DFT results

formula  symmetry  case  method  result
Y2MoO6  P212121  element: O, face: (1 0 1)  r2SCAN+U  E_f(V_O) at the surface 1.63 eV
monoclinic Au5Ag  C2/m  slab: large  r²SCAN  r²SCAN adsorption energy of H 0.01 eV; E_ads of OOH (r2SCAN) 4.186 eV; r2SCAN adsorption energy of H relative to that of OOH -4.17 eV